First-principles data

LAK on r2SCAN geometries predicts that a Ga atom (bonded to 5 O; to 6 O without the defect; 3.49 Å from the defect) at interstitial H (charge -1; as a hydroxyl; nearest metals Ga at 2.5 Å, In at 2.7 Å, In at 2.9 Å, In at 2.9 Å and Zn at 3.0 Å) in InGaZnO₄ in the amorphous phase (remark: such values missed their lab check; a learned potential made the glass; it may ionize in a larger cell; metals trap two of the electrons, and in HSE06 such forms are almost never as stable as charge +1; includes a lasting rearrangement of the glass) has a gallium-71 quadrupolar coupling C_Q of -24.1 MHz. hybrid DFT (HSE06) predicts that Sb_Si in α-quartz SiO₂ (charge 0, spin 1/2, about C1 symmetry, nucleus: O with 2 Si at 1.62 to 1.63 Å, 3.32 Å from the atom with the most spin) has a spin-up minus spin-down p occupation in the atom's PAW sphere of 0.006 electrons.